Simulation summary

HSE06 predicts that In4AlSb4As in I-4m2 has a calculated band gap Eg of 0.51 eV.
HSE06+D3(BJ) gives C4H16Cl6N2Pt in Immm a calculated band gap Eg of 3.59 eV.
HSEsol gives SeOCl₂ in #11 (P = 2 GPa) a calculated band gap Eg of 3.55 eV.
HSE06+D3(BJ) predicts that PtMnO₄ in #12 has a calculated band gap Eg of 2.20 eV.
HSE06 gives Fe₈Pd₂CoMn in #107 a calculated band gap Eg of 0.00 eV.
evGW0@PBEsol predicts that C₈H₈N₂O₂ in #15 (P = 3 GPa) has a calculated band gap Eg of 4.36 eV.
HSE06 gives Cu₃Pt₄W in #139 a calculated band gap Eg of 0.00 eV.
GGA-PBEsol predicts that LuPo in R-3m has a calculated band gap Eg of 0.00 eV.